monoclinic Ba$_2$Cu$_2$Al$_3$ (C2/m)
functional: DFT-r2SCAN
average Bader volume of Ba: 28.9 Å3
average Bader volume of Cu: 24.2 Å3
average Bader volume of Al: 19.2 Å3

Y4In5S13 (Pbam)
functional: DFT-r2SCAN
average Bader volume of Y: 15.0 Å3
average Bader volume of In: 16.5 Å3
average Bader volume of S: 26.7 Å3

tetragonal iron monoboride (I4$_1$/amd)
functional: DFT-r2SCAN
average Bader volume of Fe: 8.9 Å3
average Bader volume of B: 7.4 Å3

Y2ZrAlN (P4/mmm)
functional: DFT-r2SCAN
average Bader volume of Y: 16.4 Å3
average Bader volume of Zr: 19.7 Å3
average Bader volume of Al: 34.5 Å3
average Bader volume of N: 14.1 Å3

Pd2CuAl (I4/mmm)
functional: DFT-r2SCAN
average Bader volume of Pd: 18.3 Å3
average Bader volume of Cu: 11.3 Å3
average Bader volume of Al: 6.5 Å3

Hf3AlO (Cmcm)
functional: DFT-r2SCAN
average Bader volume of Hf: 16.9 Å3
average Bader volume of Al: 21.1 Å3
average Bader volume of O: 10.5 Å3

BaSr4Fe5O15 (Cmmm)
functional: r2SCAN+U
average Bader volume of Ba: 19.4 Å3
average Bader volume of Sr: 15.1 Å3
average Bader volume of Fe: 6.8 Å3
average Bader volume of O: 11.8 Å3

tetragonal GdNi$_2$Sn$_2$ (P4/nmm)
functional: DFT-r2SCAN
average Bader volume of Gd: 18.7 Å3
average Bader volume of Ni: 16.5 Å3
average Bader volume of Sn: 22.3 Å3

La2ZnCrO6 (P-1)
functional: r2SCAN+U
average Bader volume of La: 17.4 Å3
average Bader volume of Zn: 8.0 Å3
average Bader volume of Cr: 6.6 Å3
average Bader volume of O: 11.6 Å3

hexagonal Sc$_3$AuAl$_3$Sn$_2$ (P-62m)
functional: DFT-r2SCAN
average Bader volume of Sc: 12.5 Å3
average Bader volume of Au: 34.6 Å3
average Bader volume of Al: 12.3 Å3
average Bader volume of Sn: 35.6 Å3

Zr2PdH2 (I4/mmm)
functional: DFT-r2SCAN
average Bader volume of Zr: 14.4 Å3
average Bader volume of Pd: 23.2 Å3
average Bader volume of H: 6.3 Å3

rhombohedral Ba$_2$ZrTaS$_6$ (R-3m)
functional: DFT-r2SCAN
average Bader volume of Ba: 27.4 Å3
average Bader volume of Zr: 12.2 Å3
average Bader volume of Ta: 12.0 Å3
average Bader volume of S: 27.7 Å3

orthorhombic ScIrSi (Pnma)
functional: DFT-r2SCAN
average Bader volume of Sc: 10.3 Å3
average Bader volume of Ir: 24.0 Å3
average Bader volume of Si: 13.4 Å3

monoclinic CeTiO$_3$Cl (C2/m)
functional: r2SCAN+U
average Bader volume of Ce: 18.5 Å3
average Bader volume of Ti: 7.0 Å3
average Bader volume of O: 14.2 Å3
average Bader volume of Cl: 29.5 Å3

rhombohedral La$_8$Sb$_4$AsTe$_3$ (R-3m)
functional: r2SCAN+rVV10
average Bader volume of La: 24.4 Å3
average Bader volume of Sb: 44.1 Å3
average Bader volume of As: 39.0 Å3
average Bader volume of Te: 43.0 Å3

LaMgAu₄Al₂ (R3̄m, rhombohedral)
functional: DFT-r2SCAN
average Bader volume of La: 21.9 Å3
average Bader volume of Mg: 5.2 Å3
average Bader volume of Au: 27.6 Å3
average Bader volume of Al: 9.8 Å3

tetragonal LiZr$_3$In$_4$ (P4/mmm)
functional: DFT-r2SCAN
average Bader volume of Li: 3.5 Å3
average Bader volume of Zr: 18.6 Å3
average Bader volume of In: 27.1 Å3

hexagonal Ba$_4$Mg$_3$H$_{14}$ (P-62m)
functional: DFT-r2SCAN
average Bader volume of Ba: 26.7 Å3
average Bader volume of Mg: 6.4 Å3
average Bader volume of H: 13.5 Å3

tetragonal Rh$_2$NiAl (P4/mmm)
functional: DFT-r2SCAN
average Bader volume of Rh: 17.9 Å3
average Bader volume of Ni: 10.3 Å3
average Bader volume of Al: 5.0 Å3

V3Ni4P4 (Pm)
functional: DFT-r2SCAN
average Bader volume of V: 9.4 Å3
average Bader volume of Ni: 10.9 Å3
average Bader volume of P: 16.0 Å3

tetragonal ordered Mg$_{0.5}$Zn$_{0.5}$Te (P-4m2)
functional: r2SCAN+rVV10
average Bader volume of Mg: 7.5 Å3
average Bader volume of Zn: 17.1 Å3
average Bader volume of Te: 49.1 Å3

hexagonal Gd$_5$Si$_3$C (P6$_3$/mcm)
functional: DFT-r2SCAN
average Bader volume of Gd: 18.6 Å3
average Bader volume of Si: 32.0 Å3
average Bader volume of C: 16.9 Å3

DyRhBi (P-62m)
functional: DFT-r2SCAN
average Bader volume of Dy: 16.9 Å3
average Bader volume of Rh: 23.1 Å3
average Bader volume of Bi: 26.2 Å3

tetragonal Ca$_2$PdCu$_3$P$_4$ (P-4m2)
functional: DFT-r2SCAN
average Bader volume of Ca: 12.9 Å3
average Bader volume of Pd: 18.1 Å3
average Bader volume of Cu: 12.9 Å3
average Bader volume of P: 19.6 Å3